Compound  Space group  Functional  Wavelength (dip in reflectance) [nm]  Reflectance (dip in reflectance) [%]
MgPt2P  Pnma  DFT-r2SCAN  560  40
Ti5Zn2C3  R-3m  DFT-r2SCAN  550  38